DFT results

Q: What does PBE0@PBE give for the aluminium nitride (11-20) surface (4.7 Å slab)?
A: The electron affinity is 2.70 eV.
In the lab, AlN (P63mc) shows an electron affinity of 1.9 eV.

Q: What does DFT-PBEsol give for the (10-10) surface of PbCa2F6 (space group P-3m1) (10.3 Å film)?
A: The surface energy is 0.58 J/m².

Task: estimate the DFT-r2SCAN result for the neutral Cu interstitial (Cuᵢ) in Sn₂GeSi₉ (space group P31m) (36-atom supercell, referenced to the pure elements).
Answer: formation energy 1.46 eV

Task: estimate the optB88-vdW result for cesium palladium sulfide (Cs₂Pd₃S₄) (space group Fmmm).
Answer: computed band gap 1.25 eV

Task: estimate the r2SCAN+rVV10 result for W2Mo2S5Se3 (space group Cm).
Answer: computed band gap 1.03 eV

Q: What does DFT-PBEsol give for the rubidium chloride (1 1 0) surface (space group Pm-3m) (11.0 Å slab)?
A: The ionization energy is 5.49 eV.

Q: What does PBE+D3(BJ) give for the GaCuSTe (11-20) surface (space group R3m) (6.0 Å slab)?
A: The ionization energy is 4.89 eV.

Q: What does DFT-PBE give for a (0 1 0)-oriented surface of yttrium scandium niobium oxide (Y₂ScNbO₇) (space group Cm) (14.4 Å slab)?
A: The computed smallest direct gap is 3.741 eV.